Simulation summary

DFT-r2SCAN gives a (001)-oriented Ra₈SnO₆ surface (space group I4/mmm, #139) (remark: on (001), C next to Ra, H to Ra and Sn) a ΔE‡_diss from CH₄(g) (r²SCAN) of 1.81 eV, a DFT-r2SCAN reaction barrier for CH₄ dissociation from the adsorbed molecular precursor of 1.91 eV, a TS energy for CH₄ bond scission calculated with the r2SCAN meta-GGA of 1.81 eV and a CH₄ dissociated-state energy with the fragments next to each other (r2SCAN meta-GGA) of 1.30 eV.
DFT-r2SCAN gives a (103)-oriented TmTcN₂ surface (space group Pnma, #62) (remark: on (103), next to Tc) a ΔE‡_diss from CH₄(g) (r²SCAN) of 0.12 eV, a DFT-r2SCAN reaction barrier for CH₄ dissociation from the adsorbed molecular precursor of 0.37 eV and a TS energy for CH₄ bond scission calculated with the r2SCAN meta-GGA of 0.12 eV.
DFT-r2SCAN predicts that a (0001)-oriented ZrNi₆In₂Ga₄ surface (space group P6/mmm, #191) (remark: on (0001), C next to In, H to In and Ni) has a ΔE‡_diss from CH₄(g) (r²SCAN) of 2.11 eV and a TS energy for CH₄ bond scission calculated with the r2SCAN meta-GGA of 2.11 eV.
DFT-r2SCAN gives a (001)-oriented Y₃Zr₂PbSn₂ surface (space group Cmcm, #63) (remark: on (001), next to Zr) a ΔE‡_diss from CH₄(g) (r²SCAN) of 0.40 eV, a DFT-r2SCAN reaction barrier for CH₄ dissociation from the adsorbed molecular precursor of 0.62 eV and a TS energy for CH₄ bond scission calculated with the r2SCAN meta-GGA of 0.40 eV.
DFT-r2SCAN predicts that a (100)-oriented ordered Ga₀.₇₅Al₀.₂₅Sb surface (space group P4̄3m, #215) (remark: on (100), C next to Ga, H to Sb) has a ΔE‡_diss from CH₄(g) (r²SCAN) of 2 eV, a CH₄ dissociated-state energy with the fragments next to each other (r2SCAN meta-GGA) of 0.44 eV and a TS energy for CH₄ bond scission calculated with the r2SCAN meta-GGA of 2.00 eV.
DFT-r2SCAN gives a (111)-oriented CeCu₄Cd surface (space group F4̄3m, #216) (remark: on the Cu side of (111), C next to Ce, H to Ce and Cu) a ΔE‡_diss from CH₄(g) (r²SCAN) of 0.69 eV, a DFT-r2SCAN reaction barrier for CH₄ dissociation from the adsorbed molecular precursor of 1.01 eV, a TS energy for CH₄ bond scission calculated with the r2SCAN meta-GGA of 0.69 eV and a CH₄ dissociated-state energy with the fragments next to each other (r2SCAN meta-GGA) of 0.12 eV.
DFT-r2SCAN predicts that a (010)-oriented Y₅Rh₂Pt₂ surface (space group Pnma, #62) (remark: on (010), C next to Y, H to Rh and Y) has a ΔE‡_diss from CH₄(g) (r²SCAN) of 0.97 eV, a DFT-r2SCAN reaction barrier for CH₄ dissociation from the adsorbed molecular precursor of 1.08 eV, a TS energy for CH₄ bond scission calculated with the r2SCAN meta-GGA of 0.97 eV and a CH₄ dissociated-state energy with the fragments next to each other (r2SCAN meta-GGA) of -0.29 eV.
DFT-r2SCAN gives the (10-11) surface of Rh3S8 (space group R-3) (remark: on the first side of (10−11), C next to Rh, H to Rh and S) a ΔE‡_diss from CH₄(g) (r²SCAN) of 0.95 eV, a DFT-r2SCAN reaction barrier for CH₄ dissociation from the adsorbed molecular precursor of 1.05 eV and a TS energy for CH₄ bond scission calculated with the r2SCAN meta-GGA of 0.95 eV.
DFT-r2SCAN gives the (001) surface of SrNiIrGaGe (space group P4/nmm) (remark: on the Sr side of (001), C next to Sr, H to Ir and Sr) a ΔE‡_diss from CH₄(g) (r²SCAN) of 0.78 eV, a DFT-r2SCAN reaction barrier for CH₄ dissociation from the adsorbed molecular precursor of 0.87 eV and a TS energy for CH₄ bond scission calculated with the r2SCAN meta-GGA of 0.78 eV.
DFT-r2SCAN gives a (112̄0)-oriented Y₃NiAlO₇ surface (space group P6₃, #173) (remark: on (11−20), C next to Y, H to O) a ΔE‡_diss from CH₄(g) (r²SCAN) of 0.74 eV, a DFT-r2SCAN reaction barrier for CH₄ dissociation from the adsorbed molecular precursor of 1.10 eV, a TS energy for CH₄ bond scission calculated with the r2SCAN meta-GGA of 0.74 eV and a CH₄ dissociated-state energy with the fragments next to each other (r2SCAN meta-GGA) of 0.41 eV.
DFT-r2SCAN predicts that the (02-21) surface of La3YRu6Os2 (space group R-3m) (remark: on (02−21), next to Ru) has a ΔE‡_diss from CH₄(g) (r²SCAN) of 0.20 eV, a DFT-r2SCAN reaction barrier for CH₄ dissociation from the adsorbed molecular precursor of 0.38 eV and a TS energy for CH₄ bond scission calculated with the r2SCAN meta-GGA of 0.20 eV.
DFT-r2SCAN predicts that a (100)-oriented Ca₂InThTe₄ surface (space group I4/mmm, #139) (remark: on (100), next to Th) has a ΔE‡_diss from CH₄(g) (r²SCAN) of 1.02 eV, a DFT-r2SCAN reaction barrier for CH₄ dissociation from the adsorbed molecular precursor of 1.22 eV and a TS energy for CH₄ bond scission calculated with the r2SCAN meta-GGA of 1.02 eV.
DFT-r2SCAN gives a (100)-oriented Sr₅Ge₂ surface (space group C2/c, #15) (remark: on (100), next to Sr) a ΔE‡_diss from CH₄(g) (r²SCAN) of 0.91 eV, a DFT-r2SCAN reaction barrier for CH₄ dissociation from the adsorbed molecular precursor of 1.01 eV, a TS energy for CH₄ bond scission calculated with the r2SCAN meta-GGA of 0.91 eV and a CH₄ dissociated-state energy with the fragments next to each other (r2SCAN meta-GGA) of -0.92 eV.
DFT-r2SCAN gives a (0001)-oriented Mg₂IrCu₃ surface (space group R3̄m, #166) (remark: on the Mg side of (0001), next to Ir) a ΔE‡_diss from CH₄(g) (r²SCAN) of 0.36 eV, a DFT-r2SCAN reaction barrier for CH₄ dissociation from the adsorbed molecular precursor of 0.46 eV and a TS energy for CH₄ bond scission calculated with the r2SCAN meta-GGA of 0.36 eV.
DFT-r2SCAN gives a (102̄)-oriented Li₉MgIrPd₇In₆ surface (space group P2, #3) (remark: on the Li3MgIrPd4In3 side of (10−2), next to Ir) a ΔE‡_diss from CH₄(g) (r²SCAN) of 0.65 eV, a DFT-r2SCAN reaction barrier for CH₄ dissociation from the adsorbed molecular precursor of 0.76 eV, a TS energy for CH₄ bond scission calculated with the r2SCAN meta-GGA of 0.65 eV and a CH₄ dissociated-state energy with the fragments next to each other (r2SCAN meta-GGA) of -0.03 eV.
DFT-r2SCAN predicts that a (101)-oriented Ca₂NH surface (space group Pnma, #62) (remark: on (101), C next to Ca, H to Ca and N) has a ΔE‡_diss from CH₄(g) (r²SCAN) of 0.32 eV, a DFT-r2SCAN reaction barrier for CH₄ dissociation from the adsorbed molecular precursor of 0.48 eV and a TS energy for CH₄ bond scission calculated with the r2SCAN meta-GGA of 0.32 eV.
DFT-r2SCAN gives a (0001)-oriented Ni₃Pt₄ surface (space group R3, #146) (remark: on the first side of (0001), C next to Ni, H to Ni and Pt) a ΔE‡_diss from CH₄(g) (r²SCAN) of 0.82 eV, a DFT-r2SCAN reaction barrier for CH₄ dissociation from the adsorbed molecular precursor of 0.91 eV, a TS energy for CH₄ bond scission calculated with the r2SCAN meta-GGA of 0.82 eV and a CH₄ dissociated-state energy with the fragments next to each other (r2SCAN meta-GGA) of 0.60 eV.
DFT-r2SCAN predicts that the (11-20) surface of La3ZnAlO7 (space group P63) (remark: on (11−20), C next to La, H to La and O) has a ΔE‡_diss from CH₄(g) (r²SCAN) of 0.68 eV, a DFT-r2SCAN reaction barrier for CH₄ dissociation from the adsorbed molecular precursor of 0.94 eV and a TS energy for CH₄ bond scission calculated with the r2SCAN meta-GGA of 0.68 eV.
DFT-r2SCAN gives a (111)-oriented Sc₄Ir₇As₆ surface (space group Im3̄m, #229) (remark: on (111), C next to Sc, H to Ir and Sc) a ΔE‡_diss from CH₄(g) (r²SCAN) of 0.73 eV, a DFT-r2SCAN reaction barrier for CH₄ dissociation from the adsorbed molecular precursor of 0.97 eV and a TS energy for CH₄ bond scission calculated with the r2SCAN meta-GGA of 0.73 eV.
DFT-r2SCAN predicts that the (131) surface of LaRh2As (space group Cmcm) (remark: on (131), C next to Rh, H to La and Rh) has a ΔE‡_diss from CH₄(g) (r²SCAN) of 0.76 eV, a DFT-r2SCAN reaction barrier for CH₄ dissociation from the adsorbed molecular precursor of 1.00 eV and a TS energy for CH₄ bond scission calculated with the r2SCAN meta-GGA of 0.76 eV.
DFT-r2SCAN gives a (001)-oriented Na₁₈Ca₂Mg₂₀RhBi₁₉ surface (space group P4, #75) (remark: on the Na side of (001), next to Rh) a ΔE‡_diss from CH₄(g) (r²SCAN) of 0.56 eV, a DFT-r2SCAN reaction barrier for CH₄ dissociation from the adsorbed molecular precursor of 0.66 eV and a TS energy for CH₄ bond scission calculated with the r2SCAN meta-GGA of 0.56 eV.
DFT-r2SCAN predicts that a (011̄4)-oriented SrO surface (space group P3̄m1, #164) (remark: on (01−14), C next to Sr, H to O and Sr) has a ΔE‡_diss from CH₄(g) (r²SCAN) of 0.35 eV, a DFT-r2SCAN reaction barrier for CH₄ dissociation from the adsorbed molecular precursor of 0.53 eV and a TS energy for CH₄ bond scission calculated with the r2SCAN meta-GGA of 0.35 eV.